First-principles data

- Ge(001)–GeO$_{2}$ interface, O atom (bonded to 1 H at 1.01 Å and 2 Ge at 1.89 to 1.98 Å; bonded to the added H; 0.6 Å into the amorphous GeO2 from the interface) at interstitial H (charge +1; 1.0 Å into the amorphous GeO2 from the interface) in a stack: r2SCAN ΔSCF on HSE06 geometries (remark: atoms' shifts narrowly missed their lab check; one small model of the interface) ΔE$_{B}$(O 1s) referenced to the average line position inside the a-GeO$_{2}$ layer without the defect 1.54 eV
- monoclinic Ga$_{2}$O$_{3}$, $\mathrm{Ge_{Ga}}$-$\mathrm{Be_{Ga}}$ pair, charge 0, on the Ga site with 4 O at 1.84 to 1.87 Å, atom: O with 1 Be at 1.73 Å, 1 Ge at 1.76 Å and 1 Ga at 2.00 Å, 1.7 Å from the defect: HSE06 ΔSCF on r2SCAN geometries (remark: such values missed their lab check) O 1s core-level shift relative to the same site in the perfect crystal 0.26 eV, O 1s BE shift referenced to the mean over O sites in the pristine host 0.39 eV